DFT results

formula & case & functional & remark & forward activation barrier from the adsorbed reactant [eV] \\
\hline
reaction Rh(acac)(cod)* → Rh(cyclo[CCH2CH2CHCHCH2CH2CH])(acac)* + H* on Rh(211) precovered with 7.9 NH per nm² & 1.78 nm² cell, acac: acetylacetonate, cod: 1,5-cyclooctadiene & optB88-vdW//rev-vdW-DF2 & the same calculation in rev-vdW-DF2 missed its lab check on clean surfaces' barriers; the surface itself rearranges; the layer rearranges into a higher form than its reference, and a lower one may exist & 1.41 \\